monoclinic HfO2 (space group P21/c), interstitial Au, charge 0, spin 1/2, about C1 symmetry, nucleus: Au with 3 O at 2.17 to 2.35 Å and 4 Hf at 2.59 to 2.81 Å, part of the defect and with the most spin; r²SCAN on HSE06 geometries (remark: this charge is never the stable one); Voronoi spin population of the atom 0.281 electrons
β-Si₃N₄, N-site O neighboring Si-site B, charge -1, spin 1/2, on the N site with 3 Si at a mean 1.74 Å, about C1 symmetry, nucleus: Si with 4 N at 1.70 to 1.76 Å, 3.1 Å from the atom with the most spin; HSE06 hybrid DFT (remark: this charge is never the stable one); Voronoi spin population of the atom 0.031 electrons; spin-up minus spin-down s occupation in the atom's PAW sphere 0.014 electrons; p contribution to the site's PAW-sphere spin magnetisation 0.015 electrons; atomic d spin population ρ_d (PAW sphere) 0.002 electrons
diamond cubic Si (space group Fd-3m), interstitial Mn, charge 0, spin 3/2, about C3v symmetry, nucleus: Si with 4 Si at 2.32 to 2.35 Å, 4.8 Å from the atom with the most spin; DD-PBE0 on HSE06 geometries; Voronoi spin population of the atom 0.014 electrons
low quartz (SiO₂), Si-site Sn neighboring O-site N, charge 0, spin 1/2, about C1 symmetry, nucleus: Sn with 3 O at 1.91 to 1.92 Å and 1 N at 1.99 Å, part of the defect, 1.99 Å from the atom with the most spin; r²SCAN on HSE06 geometries; Voronoi spin population of the atom -0.002 electrons
zinc-blende SiGe (space group F4̄3m), F at an interstitial site neighboring a Ge-site vacancy, an ordered alloy, charge -2, spin 1/2, about Cs symmetry, nucleus: Si with 4 Ge at 2.40 Å, 6.13 Å from the atom with the most spin, mean of 2 alike; DD-PBE0 on HSE06 geometries; Voronoi spin population of the atom 0.012 electrons
4H-SiC, Ti at an interstitial site, 4H polytype, charge 0, spin 1, about Cs symmetry, nucleus: Si with 4 C at 1.87 to 1.98 Å and 1 Ti at 2.40 Å, 2.4 Å from the atom with the most spin; PBEsol on HSE06 geometries (remark: the ground state is unsure); Voronoi spin population of the atom 0.047 electrons
wurtzite ZnO (space group P63mc), Ru on Zn's site, charge +1, spin 5/2, about C3v symmetry, nucleus: Ru with 4 O at 2.04 to 2.05 Å, part of the defect and with the most spin; DD-PBE0 on HSE06 geometries; Voronoi spin population of the atom 3.770 electrons
sinoite (Si₂N₂O), H at an interstitial site neighboring Si-site P, charge +1, spin 1/2, about C1 symmetry, nucleus: P with 1 O at 1.55 Å and 3 N at 1.64 Å, part of the defect, 3.09 Å from the atom with the most spin; r²SCAN on HSE06 geometries (remark: this charge is never the stable one); Voronoi spin population of the atom 0.001 electrons
3C-GaP, Ga-site vacancy, charge -2, spin 1/2, about C3v symmetry, nucleus: P with 4 Ga at 2.36 to 2.39 Å, 3.83 Å from the atom with the most spin, mean of 3 alike; PBEsol on HSE06 geometries; Voronoi spin population of the atom 0.042 electrons
hafnon (HfSiO₄), Si-site B, charge +1, spin 1, about C2v symmetry, nucleus: Hf with 8 O at 2.05 to 2.32 Å, 2.32 Å from the atom with the most spin, mean of 2 alike; HSE06 hybrid DFT (remark: a lower, rearranged state exists); Voronoi spin population of the atom -0.007 electrons; p contribution to the site's PAW-sphere spin magnetisation -0.001 electrons; atomic d spin population ρ_d (PAW sphere) -0.006 electrons